First-principles data

Q: What does DD-PBE0 on HSE06 geometries give for Zr-site Ag in m-zirconium(IV) oxide (charge +2, spin 1/2, about C1 symmetry, nucleus: Zr with 7 O at 2.03 to 2.28 Å, 2.17 Å from the atom with the most spin) (remark: a lower, rearranged state exists)?
A: The CQ(⁹¹Zr) is -22.1 MHz and the Voronoi spin population of the atom is -0.013 electrons.

Q: What does r²SCAN-D4//ωB97X-D3(BJ) give for the reactant complex of the gas-phase protolysis Ir(Me-amd)(CO)2 + HCOOH → Ir(HCOO)(CO)2 + HMe-amd (singlet; HMe-amd: N,N'-dimethylacetamidine, Me-amd: N,N'-dimethylacetamidinate) (remark: not checked against measurements)?
A: The enthalpy relative to the separated reactants at 298 K is -45.3 kJ mol⁻¹.

Q: What does r²SCAN on r²SCAN+rVV10 geometries give for an unsupported 6-cation-layer ZrO2 (101) slab cleaved from the tetragonal P42/nmc phase (hkl with respect to a = 3.6 Å, b = 3.6 Å, c = 5.2 Å, bare surfaces, 1 Sn on Zr sites per 45 Å² supercell, dopants at the film centre) (remark: not checked against measurements)?
A: The solution energy (taking up rutile SnO2 and giving off monoclinic ZrO2) is 0.455 eV per Sn and the magnitude of the doping-induced change in the vacuum-level step is 0.02 eV.

Q: What does HSE06-D3(BJ)//r²SCAN+rVV10 give for the etch step F(g) → F (on the site's own Ge), with none of the surface's bonds parted (the first reaction of F• near the Ge-Ge back bond of (*Ge)2GeF2; once the site has reacted with 1 F2) on Ge(111) with a full layer of F, one on each top Ge atom (simulation cell with a 1.25 nm² cross-section parallel to the surface) (remark: not checked against measurements; an adsorbed atom starts beneath the surface; its electronic state is in doubt)?
A: The reaction energy from the separated reactants to the product is -2.63 eV.

Task: estimate the LAK on r²SCAN geometries result for Si3Ge:Tl (P-4m2, [Tl] = 7.5×10²⁰ cm⁻³, 6.25% of Ge sites) (long-range-ordered alloy, regularly spaced neutral dopants, constrained to the pristine r2SCAN cell, no SO coupling) (remark: not checked against measurements).
Answer: change in VBM energy due to doping, with the host atom cores as reference 0.214 eV, unfolded weight at the valence band edge Ev 84 %, VBM weight on Tl 7.8 %, CBM shift upon doping, with host-core alignment 0.035 eV, CBM spectral weight 97 % and Tl-projected weight of the conduction-band edge 3.5 %

Q: What does binary-encounter-Bethe (BEB) theory on G0W0 levels//ωB97X-D3(BJ) give for gaseous CF2 (name: difluorocarbene) (remark: not checked against measurements)?
A: The total electron impact ionisation cross-section at 200 eV is 3.59 Å², the total electron impact ionisation cross-section at 500 eV is 2.38 Å² and the total electron impact ionisation cross-section at 1000 eV is 1.52 Å².

Task: estimate the DFT (r2SCAN) result for O-site N paired with a Zn antisite on the Ga site in indium gallium zinc oxide (InGaZnO4) (space group P2/m, monoclinic) (ordered-cation cell, O site, neighbours 2 Ga + 2 Zn, d_avg = 1.99 Å, M = 2 μB (q = 0), M = 1 μB (q = -1), metastable at q = -1) (remark: one charge is never the lowest (negative U); the pair isn't bound at some charges).
Answer: mass-weighted displacement ΔQ between charge states 0 and -1 1.64 amu^½ Å and largest atomic displacement between the 0 and -1 charge states 0.10 Å

Q: What does HSE06 + transition-state theory with a kT/h prefactor give for an oxygen vacancy (V_O) in the vicinity of the β-Ga2O3(-201)/amorphous Al2O3 interface (6.0 Å into the β-Ga2O3 from interface 2, total charge +1, reaction: H in the O vacancy → the vacancy + H on a nearby anion) (remark: one path at one site in one model; not checked against measurements)?
A: The log10 of the ZPE-corrected forward rate constant in s⁻¹ at 125 °C is -10.0, the log10 of the ZPE-corrected forward rate constant in s⁻¹ at 400 °C is -0.4, the log10(k_reverse [s⁻¹]) at 125 °C, incl. ZPE is 3.0 and the log10(k_reverse [s⁻¹]) at 400 °C, incl. ZPE is 7.3.

Q: What does r²SCAN+rVV10 give for the band of the symmetric N-C stretch of CH3 bonded to N (the lower in wavenumber of 2 such; one mode per cell) at the reacting site after the step SiMe2(NMe2)2 → SiMe2(NMe2)* + NMe2* on clean (0001) face of α-phase Al2O3 (cell covering 1.4 square nanometres) (remark: not checked against measurements; other bonds also changed, which the equation doesn't show; the product may have lower forms)?
A: The IR band intensity per simulation cell (electric field along the surface normal) is 28 km/mol.

Task: estimate the DFT (r2SCAN) result for Mg at the [-111] Σ13 (431) symmetric tilt grain boundary in fcc Cu (ground-state solute position, one solute per 0.98 nm² of boundary).
Answer: minimum Mg-Cu distance from the solute 2.59 Å, net atomic charge of the Mg solute (Bader) 1.59 e and Voronoi volume VV of solute Mg 14.7 Å^3

Q: What does HSE06 ΔSCF on r²SCAN+rVV10 geometries give for a C atom (in CH3; bonded to 3 H, and to Si of the surface) of reacted AlMe2Cl (split into CH3AlBrCl (with Br from the slab, with no bond to the surface) and CH3 (on Si)) on Si(100)-(2×1), with one Br on each dimer atom (coverage 0.85 per nm²) (remark: not checked against measurements; other products may be lower)?
A: The shift in C 1s binding energy from that of C bonded to 3 H and Al in gas-phase dimethylaluminum chloride (DMAC) is -1.28 eV.

Task: estimate the optB88-vdW//rev-vdW-DF2 result for the decomposition of surface-bound CH3CH2CH2CH2 to surface-bound CH3CH2CH2CH and hydrogen adatom on Rh(100) (remark: not checked against measurements).
Answer: ΔE of reaction with adsorbates at infinite separation -0.15 eV

Task: estimate the ωB97M-V//ωB97X-D3(BJ) result for the formation of the CO⁺/Cr(CO)3(NH3)⁻ ion pair in electron collisions with free Cr(CO)4(NH3) molecules (remark: not checked against measurements; the double hybrid and the other functionals disagree).
Answer: thermodynamic threshold energy at 0 K 15.14 eV

Q: What does PW6B95-D3(BJ)//ωB97X-D3(BJ) give for gaseous Ru(SiHCl2)Cl3?
A: The E(singlet) − E(triplet) is 1.0 kJ mol⁻¹.

Q: What does CCSD(T)//ωB97X-D3(BJ) give for the gas-phase dissociative ionization e⁻ + IrH(chd) → IrH + chd⁺ + 2 e⁻ (chd: 1,3-cyclohexadiene) (remark: not checked against measurements; some of this molecule's thresholds have a large triples correction)?
A: The thermodynamic threshold energy at 0 K is 11.39 eV.

Task: estimate the DD-PBE0 on HSE06 geometries result for Ge-site Tc in rutile germanium(IV) oxide (charge -1, spin 1, about D2h symmetry, nucleus: O with 3 Ge at 1.85 to 1.93 Å, 3.47 Å from the atom with the most spin, mean of 4 alike).
Answer: isotropic hyperfine parameter a for ¹⁷O -0.72 MHz, axial component of the ¹⁷O hyperfine tensor, (A∥ − A_iso)/2 -0.27 MHz, ¹⁷O nuclear quadrupole coupling e²Qq/h 7.95 MHz and Voronoi spin population of the atom 0.000 electrons

Task: estimate the rev-vdW-DF2 result for Cu(hfac)(vtms) adsorbed on Al/Cu-terminated η2-CuAl(001) (axes b < c < a) (hfac: hexafluoroacetylacetonate, vtms: vinyltrimethylsilane, SiC5H12).
Answer: vibrational zero-point energy change accompanying adsorption -0.06 eV, net charge of the adsorbed species by Bader analysis -2.17 e, adsorption-induced work function shift Δφ for a surface area of 1.48 nm² per adsorbate 0.17 eV and harmonic ν_max of the adsorbate 3097 1/cm

Q: What does hybrid DFT (HSE06) give for O-site N in zircon (ZrSiO4) (net spin moment: 0 μB for charge +1, 1 μB for charge 0) (remark: one charge is never the lowest (negative U); the same atoms are lower as another defect)?
A: The (0/+) charge transition level above the VBM is 1.48 eV and the (0/+) charge transition level below the CBM is 4.98 eV.

Task: estimate the DD-r²SCAN + one-dimensional multiphonon theory with HSE06 coupling result for Hf-site W paired with a Hf vacancy in monoclinic hafnium(IV) oxide (net spin moment: 2 μB for charge +2, 1 μB for charge +1) (remark: the same atoms are lower as another defect; the pair isn't bound at some charges; the host also self-traps holes; such values missed their lab check badly, and real capture can be far faster).
Answer: σp (direct multiphonon, 300 K, q = +1) 1.8e-17 cm²

Q: What does PBEsol on HSE06 geometries give for Hf-site Cr in ordered Hf0.5Zr0.5O2 (space group Pc, monoclinic) (polar orthorhombic phase, Hf and Zr in alternate (001) planes, charge -1, spin 3/2, about C1 symmetry, nucleus: Cr with 6 O at 1.94 to 2.21 Å, part of the defect and with the most spin)?
A: The Voronoi spin population of the atom is 2.807 electrons.

Q: What does PBEsol (partly with r²SCAN force constants) + T-matrix give for As-site F in cubic boron monoarsenide (space group F-43m, cubic) (defect charge -1, 1 unpaired spin, with off-site relaxation of F) (remark: not checked against measurements; leaves out scattering by the defect's spin or reorientation)?
A: The minimum resonant phonon-scattering frequency, sharp or broad, from the phase shifts δ(ω) is 3.1 THz.

Q: What does DFT (r2SCAN) give for (101) cleavage of iridium monosilicide (IrSi) (space group Pnma, orthorhombic) (MnP-type cell with c > a > b, cleaved at a 0.98 Å layer spacing, leaving Si atoms topmost on each face)?
A: The traction at a rigid opening displacement of 0.15 Å is 21.7 GPa, the traction at a rigid opening displacement of 0.3 Å is 32.4 GPa, the traction at a rigid opening displacement of 0.45 Å is 36.3 GPa, the traction at a rigid opening displacement of 0.51 Å is 36.6 GPa, the traction at a rigid opening displacement of 0.6 Å is 36.1 GPa and the traction at a rigid opening displacement of 0.8 Å is 32.5 GPa.

Q: What does PBEsol ΔSCF on r²SCAN+rVV10 geometries give for a C atom (bonded to H and 2 C; one of 2 alike) of adsorbed MgCp2 (with a ligand detached from its metal) on pristine (010) facet of Pnma NiSi (smallest lattice constant b) (at a coverage of 0.89/nm²) (remark: not checked against measurements; the thin slab distorts; the surface is metastable, as it has a lower form; partly dissociated, with a bond stretched by over 18%; at best metastable, as a reacted form is lower)?
A: The core-level C 1s binding-energy shift (relative to C bonded to H, 2 C and Mg in gaseous MgCp2, after adding the adsorbate-free surface's work function) is -0.93 eV.

Q: What does rev-vdW-DF2 give for cyclo[C(CHCH3)CHCHCHCH] adsorbed on Ir(111) precovered with 3.9 N per nm² (1.03 nm² cell) (remark: this method missed its lab check on clean surfaces)?
A: The binding energy to the surface (negative if bound) is -3.12 eV and the adsorption energy difference from the bare surface (positive if weaker) is 0.56 eV.

Task: estimate the optB86b-vdW on r²SCAN geometries result for K migration by the vacancy mechanism in MoN (space group Pnma) (on Mo's site, paired with a vacancy of Mo, axes b < c < a) (remark: not checked against measurements; the perfect host can distort, which makes this less sure; a structure wasn't relaxed in its final electronic state).
Answer: solute–vacancy binding enthalpy at 0 K (positive when the pair is bound) 0.70 eV

Task: estimate the hybrid DFT (HSE06) result for Al-site Fe in ordered In0.25Al0.75P (space group P-43m, cubic) (alloy with ordered site occupancies).
Answer: nearest-neighbour Fe–P distance, charge state 0 2.38 Å, distance of the Fe atom from the lattice site, charge 0 0.00 Å, nearest-neighbour Fe–P distance, charge state -1 2.40 Å and distance of the Fe atom from the lattice site, charge -1 0.00 Å

Task: estimate the DFT (PBEsol) result for Cu_Ta at the (11-21) twin boundary of WC-type TaN (1 solute atom per 0.66 nm²) (remark: not checked against measurements).
Answer: energy change on moving the solute from a substitutional site in bulk TaN to the most stable segregation site -1.46 eV

Q: What does DFT (PBEsol) give for the band of the symmetric C-H stretch of CH3 bonded to N (2 modes per cell) at the reacting site before the step O-H* + (O)2Hf(C5H5)(NMe2)* → (O)3Hf(C5H5)* + HNMe2 (earlier: HfCp(NMe2)3 binds at O-H and loses NMe2 as HNMe2, then the grafted group loses NMe2 as HNMe2 to another O-H) on SiO2 (amorphous, surface OH: 4.1 nm⁻²) (cell covering 1.5 square nanometres) (remark: one small patch, and a learned potential made the glass)?
A: The average interatomic distance in the bonds that stretch is 1.110 Å.

Q: What does RPBE//rev-vdW-DF2 give for the reaction CuCl* + H* → Cu* + HCl* on Al/Cu-terminated θ-CuAl2(101) (remark: this method puts whole depositions too far uphill)?
A: The ΔE of reaction with adsorbates at infinite separation is 1.22 eV.

Q: What does LAK + Landauer transport give for Ti on the Al site at the Σ3 (111)[1-10] symmetric tilt grain boundary of CsCl-type RuAl (3.24 at/nm² of solute) (remark: the same calculation in r2SCAN missed its lab check on pure metals' clean boundaries; the solute hardly binds there; the solute's site lies off the boundary plane; may not be converged)?
A: The excess specific resistance relative to the clean boundary is -0.020 fΩ m², the specific resistance is 1.51 fΩ m², the mean electron reflection probability is 67.7 % and the Landauer G/A is 0.4493 ×10¹⁵ S/m².

Q: What does DFT (r2SCAN) give for Hf on Al's site next to O on N's site in wurtzite AlN (space group P63mc) (charge -2)?
A: The Bader charge of one Al atom 2.0 Å from the defect center (lower value of the 2 types at that distance) is 2.12 e, the Bader charge of one Al atom 2.0 Å from the defect center (higher value of the 2 types at that distance) is 2.25 e, the Bader charge of one Al atom 2.5 Å from the defect center is 1.35 e, the Bader charge of one N atom 2.5 Å from the defect center is -2.23 e, the Bader charge of one N atom 2.7 Å from the defect center is -2.40 e and the Bader charge of one Al atom 2.9 Å from the defect center is 2.40 e.

Q: What does r²SCAN+rVV10 give for the band of the scissor of NH2 bonded to Si (7 modes per cell) at the reacting site before the step N-H* + HfI4 → N-HfI3* + HI on β-Si3N4(0001) with 6.0 NH2 and 6.0 NH per nm² (1.5 nm² cell) (remark: such values missed their lab check in r2SCAN+rVV10)?
A: The harmonic wave number of the lowest-energy mode in the band is 1522 1/cm, the highest harmonic frequency in the band is 1540 1/cm, the harmonic wavenumber ν̃ probed by a surface-normal electric field is 1540 1/cm and the harmonic wavenumber ν̃ probed by an in-plane electric field is 1523 1/cm.